First-principles data

- Pb2RuO6 (P42/mnm): DFT-r2SCAN enthalpy of formation -1.04 eV atom⁻¹
- Tm(HCO2)3 (R3m): r2SCAN+rVV10 enthalpy of formation -1.58 eV atom⁻¹
- TlHg2Nb3O10 (thallium mercury niobium oxide) (P3m1): DFT-r2SCAN enthalpy of formation -2.09 eV atom⁻¹
- Ac2C2N (C2/m): r2SCAN+rVV10 enthalpy of formation -0.66 eV atom⁻¹
- TlCaPb2SnV3O12 (P-1): DFT-HSE06 enthalpy of formation -2.11 eV atom⁻¹
- LiMnN (lithium manganese nitride) (P4/mmm): DFT-r2SCAN enthalpy of formation -0.36 eV atom⁻¹
- Cs2Sn2O3 (cesium tin oxide) (I213): DFT-r2SCAN enthalpy of formation -1.57 eV atom⁻¹
- YAgTe2 (yttrium silver telluride) (P-421m): r2SCAN+rVV10 enthalpy of formation -1.08 eV atom⁻¹
- Sc-Zr-Pd compound ScZr2Pd2 (I4/mmm): DFT-PBEsol enthalpy of formation -0.65 eV atom⁻¹
- In4HfRu(BO3)6 (P-1): DFT-r2SCAN enthalpy of formation -2.33 eV atom⁻¹
- Ti-Nb-Al compound TiNb3Al8 (I4/mmm): DFT-r2SCAN enthalpy of formation -0.46 eV atom⁻¹
- BeV2F12 (P21): r2SCAN+U+rVV10 enthalpy of formation -2.87 eV atom⁻¹
- Ru-Ir-Zn compound RuIr2Zn9 (P-3m1): DFT-r2SCAN enthalpy of formation -0.12 eV atom⁻¹
- LaAcAl2O6 (lanthanum actinium aluminum oxide) (Fm-3m): DFT-r2SCAN enthalpy of formation -3.60 eV atom⁻¹
- KCu5Si3 (potassium copper silicide) (Cmcm): DFT-PBEsol enthalpy of formation -0.04 eV atom⁻¹
- Gd2Mg3Si3O12 (I41/acd): DFT-r2SCAN enthalpy of formation -3.26 eV atom⁻¹
- CuCrO4 (copper chromium oxide) (P-1): r2SCAN+U+rVV10 enthalpy of formation -1.32 eV atom⁻¹
- LiGdZn14Ge16As24P8 (P1): DFT-r2SCAN enthalpy of formation -0.25 eV atom⁻¹
- K2VSbS5 (P21/m): r2SCAN+rVV10 enthalpy of formation -1.03 eV atom⁻¹
- pyrochlore Sm2Ir2O7: DFT-r2SCAN enthalpy of formation -2.25 eV atom⁻¹
- Hf4Pb2C3 (hafnium lead carbide) (R-3m): DFT-r2SCAN enthalpy of formation -0.81 eV atom⁻¹
- LaYTiO5 (Pnma): DFT-HSE06 enthalpy of formation -3.56 eV atom⁻¹
- ordered In0.5Ga0.125Al0.375P (P1): r2SCAN+rVV10 enthalpy of formation -0.51 eV atom⁻¹
- L21 ScCu2Al: DFT-r2SCAN enthalpy of formation -0.43 eV atom⁻¹